Computed values

Crystal, Space group, Case, Functional, Energy relative to the unstrained cell [meV/atom], "Mean in-plane stress, positive in tension [GPa]"
BaZrF6, Cmme, +3% biaxial strain in the (001) plane, mBEEF, 9.055, 3.375
GaIn3N2As2, Cm, under biaxial strain of +1% in the (010) plane, GAM, 1.854, 1.458